DFT results

crystal  system  theory  remark  result
(101) face of α-cristobalite (SiO2) bearing 4.9 OCH3 groups per square nanometer  HfCl4 adsorbed, surface cell area 1.63 nm², p = 10 Pa  transition-state theory on HSE06-D3(BJ)//r²SCAN+rVV10  not checked against measurements  log10(θ) at adsorption-desorption equilibrium for the intact molecule, 250 °C, reactions ignored -3.8
bare (100) face of TiN  H2 adsorbed on a full inhibitor layer of HCOOH (bound by HCOOH → CHO2* + ½ H2; 5.6 per nm²), surface cell area 1.78 nm², p = 10 Pa  transition-state theory on r²SCAN+rVV10  this method missed its lab check on layers' densities and losses  log10(θ) at adsorption-desorption equilibrium for the intact molecule, 250 °C, reactions ignored -7.7
model ruthenium native oxide, disordered RuO2 on Ru(0001), OH density 3.8 per nm²  MoCl5 adsorbed on a full inhibitor layer of acetylacetone (enol) (bound by Hacac + OH* → C5H7O2* + H2O; 2.5 per nm²), surface cell area 1.57 nm², p = 10 Pa  transition-state theory on r²SCAN+rVV10  not checked against measurements; one patch of a glass that a learned potential made; with estimated vibrations  log10(θ) at adsorption-desorption equilibrium for the intact molecule, 400 °C, reactions ignored -2.9
clean (111) facet of Cu  bis(cyclopentadienyl)dimethylhafnium adsorbed on a full inhibitor layer of pyridine (bound by pyridine → C5H4N* + ½ H2; 4.7 per nm²), surface cell area 1.48 nm², p = 10 Pa  transition-state theory on optB88-vdW//r²SCAN+rVV10  not checked against measurements; with estimated vibrations  log10(θ) at adsorption-desorption equilibrium for the intact molecule, 250 °C, reactions ignored -7.4
clean (0001) facet of Ru  tetrakis(dimethylamido)hafnium adsorbed on a full inhibitor layer of CF3C2H4SH (bound by CF3C2H4SH → C3H4SF3* + ½ H2; 5.7 per nm²), less one molecule per cell,, surface cell area 1.57 nm², p = 10 Pa  transition-state theory on r²SCAN+rVV10  not checked against measurements; the reference layer relaxed to a lower form; with estimated vibrations  log10(θ) at adsorption-desorption equilibrium for the intact molecule, 250 °C, reactions ignored -10.6
W(110)-(2×1)-O (0.5 ML, threefold hollow sites)  bis(ethylcyclopentadienyl)ruthenium adsorbed on a full inhibitor layer of butanethiol (bound by BuSH → C4H9S* + ½ H2; 5.3 per nm²), less one molecule per cell,, surface cell area 1.70 nm², p = 10 Pa  transition-state theory on r²SCAN+rVV10  not checked against measurements; the reference layer relaxed to a lower form; with estimated vibrations  log10(θ) at adsorption-desorption equilibrium for the intact molecule, 250 °C, reactions ignored -7.7
bare TiSi2 (C54) (001)  H2O adsorbed on a full inhibitor layer of butanethiol (bound by BuSH → C4H9S* + H*; 5.1 per nm²), surface cell area 1.57 nm², p = 10 Pa  transition-state theory on optB88-vdW//r²SCAN+rVV10  r2SCAN+rVV10 missed its lab check on layers' densities and losses; the slab has a lower form  log10(θ) at adsorption-desorption equilibrium for the intact molecule, 250 °C, reactions ignored -9.2
amorphous Si3N4 with 4.3 NH2 and 4.3 NH per nm²  bis(N,N'-diisopropylacetamidinato)manganese adsorbed, 2.33 nm² cell, gas at 10 Pa  transition-state theory on rev-vdW-DF2//r²SCAN+rVV10  not checked against measurements; one patch of a glass that a learned potential made; the adsorbed molecule has a nearly broken bond; the slab has a lower form  log10(θ) at adsorption-desorption equilibrium for the intact molecule, 250 °C, reactions ignored -9.1
amorphous HfO2 with 6.7 OH per nm²  GaCl3 adsorbed on a full inhibitor layer of aniline (bound by aniline + OH* → C6H6N* + H2O; 4.2 per nm²), less one molecule per cell,, 1.19 nm² cell, gas at 10 Pa  transition-state theory on r²SCAN+rVV10  not checked against measurements; one patch of a glass that a learned potential made; with estimated vibrations  log10(θ) at adsorption-desorption equilibrium for the intact molecule, 250 °C, reactions ignored -2.2
amorphous WO3 with 4.1 OH per nm² (a model of tungsten's native oxide), carrying the product of O-H* + RuCpEt(CO)2 → O-Ru(C5H5)(CO)2* + C2H6  H2 adsorbed, surface cell area 1.46 nm², p = 10 Pa  transition-state theory on ωB97M-V//r²SCAN+rVV10  not checked against measurements; one patch of a glass that a learned potential made; the precursor's own reaction is doubtful  log10(θ) at adsorption-desorption equilibrium for the intact molecule, 250 °C, reactions ignored -8.1
Cu2O(100) with 5.6 bridging OH per nm² (a model of copper's native oxide), carrying the product of Mo(C6H6)2 → C12H11Mo* + H* (by C-H scission)  H2 adsorbed, surface cell area 1.43 nm², p = 10 Pa  transition-state theory on r²SCAN+rVV10  not checked against measurements; the precursor's own reaction is doubtful  log10(θ) at adsorption-desorption equilibrium for the intact molecule, 250 °C, reactions ignored -7.9
Mo(110)-(2×1)-O (0.5 ML, threefold hollow sites)  bis(ethylcyclopentadienyl)ruthenium adsorbed on a full inhibitor layer of (dimethylamino)trimethylsilane (bound by SiMe3(NMe2) → SiC3H9* + C2H6N*; 1.1 per nm²), less one molecule per cell,, surface cell area 1.82 nm², p = 10 Pa  transition-state theory on optB88-vdW//r²SCAN+rVV10  not checked against measurements; with estimated vibrations  log10(θ) at adsorption-desorption equilibrium for the intact molecule, 250 °C, reactions ignored -2.8
(0001)-oriented wurtzite ZnO with a hydroxyl-terminated surface carrying 5.6 bridged OH groups/nm²  tricarbonyl(2,3-dimethylbutadiene)ruthenium adsorbed, surface cell area 1.08 nm², p = 10 Pa  transition-state theory on HSE06-D3(BJ)//r²SCAN+rVV10  not checked against measurements; a lower, reacted state exists; the polar slab has an unscreened field  log10(θ) at adsorption-desorption equilibrium for the intact molecule, 250 °C, reactions ignored -6.4
amorphous Al2O3 with 7.2 OH per nm²  Mo(CO)6 adsorbed on a full inhibitor layer of trimethoxy(phenyl)silane (bound by SiPh(OMe)3 + H* → SiC8H11O2* + CH4O; 1.8 per nm²), 1.11 nm² cell, gas at 10 Pa  transition-state theory on r²SCAN+rVV10  not checked against measurements; one patch of a glass that a learned potential made; the slab has a lower form; with estimated vibrations  log10(θ) at adsorption-desorption equilibrium for the intact molecule, 250 °C, reactions ignored -7.5